| Compound | Space group | Method | Result |
|---|---|---|---|
| Cs3CuO4 | I-42m | r²SCAN | calculated band gap 0.00 eV |
| ScB3C | Cmmm | r²SCAN | crystallographic density D_x 3.01 g cm⁻³; E_hull (compound itself excluded from the hull) 184 meV per atom; cohesive energy 6.43 eV per atom; N(E_F) 0.21 per eV per atom |
| TaV6Ge6 | P6/mmm | r²SCAN | magnetization M 0.00 Bohr magnetons per atom |
| Mn3Bi2 | Ibam | r²SCAN | crystallographic density D_x 8.35 g cm⁻³; E_hull (compound itself excluded from the hull) 74 meV per atom; cohesive energy 2.81 eV per atom; N(E_F) 0.24 per eV per atom |
| MoTcCl7 | C2/m | r2SCAN+U | max. atomic moment 2.15 μB; saturation magnetic polarisation J_s 0.00 T |
| EuIrPt | Imma | r²SCAN | magnetization M 2.21 Bohr magnetons per atom |
| CdGaAlS4 | I-4 | r2SCANh | heat of formation -1.03 eV per atom |
| Fe3MoN4 | Pm-3m | r²SCAN | max. atomic moment 3.44 μB; saturation magnetic polarisation J_s 0.00 T; abs(P(E_F)) 0.0 %; energy gain of the FM state over the most stable alternative spin configuration -237 meV per magnetic atom |
| SiH2Cl2 | Pbcn | HSE | calculated smallest direct gap 7.03 eV |
| K2HfSe3 | Cmc21 | GGA-PBE | crystallographic density D_x 4.09 g cm⁻³; E_hull (compound itself excluded from the hull) -125 meV per atom; cohesive energy 4.02 eV per atom |
| TiTcO4 | P2_1/c | r2SCAN+U | max. atomic moment 1.59 μB; saturation magnetic polarisation J_s 0.00 T; energy gain of the FM state over the most stable alternative spin configuration -114 meV per magnetic atom |
| Cs3YFe2O6 | P-3m1 | r2SCAN+U | max. atomic moment 3.56 μB; saturation magnetic polarisation J_s 0.00 T; energy gain of the FM state over the most stable alternative spin configuration -7 meV per magnetic atom |